ωB97M-V/C-PCM//B3LYP-D4 with no outer waters gives [In(H2PO4)(H2O)5]²⁺ + H2PO4⁻ = [In(H2PO4)2(H2O)4]⁺ + H2O (aqueous) (ligand, in any protonation state: phosphate) (remark: the same calculation in ωB97M-V/SMD missed its lab check) a log10 of the association constant at 25 °C of 15.0.
r2SCAN-D4/SMD//B3LYP-D4 with 12 explicit outer waters predicts that the aqueous equilibrium [Fe(CN)5(H2O)]²⁻ + CN⁻ ⇌ [Fe(CN)6]³⁻ + H2O (ligand, in any protonation state: cyanide) (remark: the same calculation in ωB97M-V/SMD missed its lab check; the method's mean absolute error on like measurements is 1.9 log units) has a log10 of the association constant at 25 °C of 7.2.
r2SCAN-D4/SMD//B3LYP-D4 with 12 explicit outer waters gives the complex formation equilibrium [In(H2O)6]³⁺ + C2O4²⁻ ⇄ [In(C2O4)(H2O)4]⁺ + 2 H2O in aqueous medium (ligand, in any protonation state: oxalate) (remark: the same calculation in ωB97M-V/SMD missed its lab check; the method's mean absolute error on like measurements is 1.9 log units) a log10 of the association constant at 25 °C of 11.1.
LC-ωPBE-D3(BJ)/SMD//B3LYP-D4 with no outer waters predicts that the reaction of aqueous Zn(HO2)2(H2O)3 with HO2⁻ to form Zn(HO2)3(H2O)2⁻ and H2O (ligand, in any protonation state: peroxide) (remark: the same calculation in ωB97M-V/SMD missed its lab check; the method's mean absolute error on like measurements is 8.8 log units) has a log10 of the association constant at 25 °C of 7.4.
ωB97M-V/SMD//B3LYP-D4 with 12 explicit outer waters predicts that the aqueous equilibrium [Cu(H2O)6]²⁺ + F⁻ ⇌ [CuF(H2O)5]⁺ + H2O (remark: this method missed its lab check; the method's mean absolute error on like measurements is 1.8 log units) has a log10 of the association constant at 25 °C of 2.8 and a standard Gibbs free energy change for the reaction at 25 °C of -16.0 kJ mol⁻¹.
LC-ωPBE-D3(BJ)/SMD//B3LYP-D4 with no outer waters gives the aqueous equilibrium [TeF5]⁻ + F⁻ ⇌ [TeF6]²⁻ (remark: the same calculation in ωB97M-V/SMD missed its lab check; the method's mean absolute error on like measurements is 8.8 log units) a log10 of the association constant at 25 °C of -6.4.
DLPNO-CCSD(T)/CBS//B3LYP-D4 plus ωB97M-V/SMD solvation with no outer waters gives the aqueous-phase equilibrium with reactants [Ag(NH2OH)(H2O)3]⁺ + NH2OH and products [Ag(NH2OH)2(H2O)]⁺ + 2 H2O (ligand, in any protonation state: hydroxylamine) (remark: the same calculation in ωB97M-V/SMD missed its lab check; the method's mean absolute error on like measurements is 9.5 log units) a log10 of the association constant at 25 °C of 4.9.
r2SCAN-D4/SMD//B3LYP-D4 with no outer waters predicts that the aqueous equilibrium [GaCl3(H2O)] + Cl⁻ ⇌ [GaCl4]⁻ + H2O (remark: the same calculation in ωB97M-V/SMD missed its lab check; the method's mean absolute error on like measurements is 8.8 log units) has a log10 of the association constant at 25 °C of 12.8.
ωB97M-V/SMD//B3LYP-D4 with 12 explicit outer waters predicts that the formation of [In(C2H3N)(H2O)5]³⁺ from [In(H2O)6]³⁺ and C2H3N in water with loss of H2O (ligand, in any protonation state: acetonitrile) (remark: this method missed its lab check; the method's mean absolute error on like measurements is 1.8 log units) has a log10 of the association constant at 25 °C of -0.8 and a standard Gibbs free energy change for the reaction at 25 °C of 4.6 kJ mol⁻¹.
PBE0-D3(BJ)/SMD//B3LYP-D4 with no outer waters gives the aqueous equilibrium [Zn(H2O)6]²⁺ + H3SiO4⁻ ⇌ [Zn(H3SiO4)(H2O)5]⁺ + H2O (ligand, in any protonation state: silicate) (remark: the same calculation in ωB97M-V/SMD missed its lab check; the method's mean absolute error on like measurements is 8.8 log units) a log10 of the association constant at 25 °C of 9.9.
r2SCAN-D4/SMD//B3LYP-D4 with no outer waters predicts that the conversion of aqueous [Cd(NH2OH)(H2O)5]²⁺ to [Cd(NH2OH)2(H2O)5]²⁺ by uptake of one NH2OH (ligand, in any protonation state: hydroxylamine) (remark: the same calculation in ωB97M-V/SMD missed its lab check; the method's mean absolute error on like measurements is 8.8 log units) has a log10 of the association constant at 25 °C of 1.5.
r2SCAN-D4/SMD//B3LYP-D4 with no outer waters predicts that the aqueous-phase ligand substitution [Cd(H2O)7]²⁺ + C6H4O2²⁻ → [Cd(C6H4O2)(H2O)3] + 4 H2O (ligand, in any protonation state: catecholate) (remark: the same calculation in ωB97M-V/SMD missed its lab check; the method's mean absolute error on like measurements is 8.8 log units) has a log10 of the association constant at 25 °C of 21.1.
ωB97M-V/SMD//B3LYP-D4 with 12 explicit outer waters plus a DLPNO-CCSD(T) correction found without them gives the formation of [In(NH3)2(H2O)4]³⁺ from [In(NH3)(H2O)5]³⁺ and NH3 in water with loss of H2O (remark: the same calculation in ωB97M-V/SMD missed its lab check; the method's mean absolute error on like measurements is 2.3 log units) a log10 of the association constant at 25 °C of 2.5.
ωB97M-V/C-PCM//B3LYP-D4 with no outer waters gives the aqueous equilibrium [PbF(H2O)3]⁺ + F⁻ ⇌ [PbF2(H2O)] + 2 H2O (remark: the same calculation in ωB97M-V/SMD missed its lab check) a log10 of the association constant at 25 °C of 16.0.
PBE0-D3(BJ)/SMD//B3LYP-D4 with no outer waters predicts that the aqueous equilibrium [Ag(H2O)5]⁺ + C5H7O2⁻ ⇌ [Ag(C5H7O2)(H2O)] + 4 H2O (ligand, in any protonation state: acetylacetonate) (remark: the same calculation in ωB97M-V/SMD missed its lab check; the method's mean absolute error on like measurements is 8.8 log units; a structure keeps a stray imaginary mode) has a log10 of the association constant at 25 °C of 11.1.
DLPNO-CCSD(T)/CBS//B3LYP-D4 plus ωB97M-V/SMD solvation with no outer waters gives the reaction [Ga(H2O)6]³⁺ + H2NSO3⁻ ⇌ [Ga(H2NSO3)(H2O)5]²⁺ + H2O in aqueous solution (ligand, in any protonation state: sulfamate) (remark: the same calculation in ωB97M-V/SMD missed its lab check; the method's mean absolute error on like measurements is 9.5 log units) a log10 of the association constant at 25 °C of 4.6.